{"compound": "bare monoclinic ZrO2(-111)", "system": "surface Zr atom (bonded to 6 O, and to N of the adsorbate; 0.8 Å below the adsorbate-free surface's top heavy atom; one of 2 alike) beside intact adsorbed Zr(NMe2)4, coverage 0.75 per nm²", "method": "r2SCAN+rVV10", "remark": "at best metastable, as a reacted form is lower", "shortest bond length Zr-O [Å]": 2.07, "longest bond length Zr-O [Å]": 2.38, "bond length Zr-N (to the adsorbate) [Å]": 2.31}
{"compound": "OH-terminated α-cristobalite SiO2(101) with 4.9 single Si-OH groups per nm²", "system": "band of the Si-O stretch of OH bonded to Si (the lower in wavenumber of 2 such; one mode per cell) at the reacting site after the step O-Ru(EtCp)* + N2H4 → O-Ru(NHNH2)* + EtCpH (earlier: Ru(EtCp)(dmpd) binds at O-H and loses dmpd as Hdmpd; dmpd = 2,4-dimethylpentadienyl), lateral cell size 1.6 nm²", "method": "PBEsol", "remark": "such values missed their lab check in r2SCAN+rVV10; the product may have lower forms", "harmonic wavenumber [cm-1]": 903}